r2SCAN ΔSCF on r2SCAN+rVV10 geometries run on α-cristobalite SiO2(101) with 4.9 single silanols per nm², surface O atom (bonded to Si, and to Si of the adsorbate; 0.1 Å above the adsorbate-free surface's top heavy atom) beside the adsorbed product of the step O-SiH(NMe2)2* + H → O-Si(NMe2)2* + H2 (earlier: SiH(NMe2)3 binds at O-H and loses NMe2 as HNMe2), coverage 0.61 per nm² (remark: its lab check passed, but had no case like this; the product may have lower forms) finished: O 1s core ionization energy (relative to the vacuum level of the surface with no adsorbate, calibrated using one experimental peak) = 537.66 eV, O 1s core-level shift with respect to the substrate line = -0.31 eV, initial-state contribution to the O 1s core-level shift relative to the substrate peak = -0.09 eV, O 1s XPS shift due to final-state effects, measured from the substrate's own peak = -0.22 eV